Calculated properties

When monoclinic As₂Se₂IBr (Pm) is calculated with LDA (remark: doubtful: it includes the strain energy of another functional's geometry), the enthalpy of mixing ΔH_mix from the P21/m end members AsSeBr and AsSeI is 0.731 meV/atom.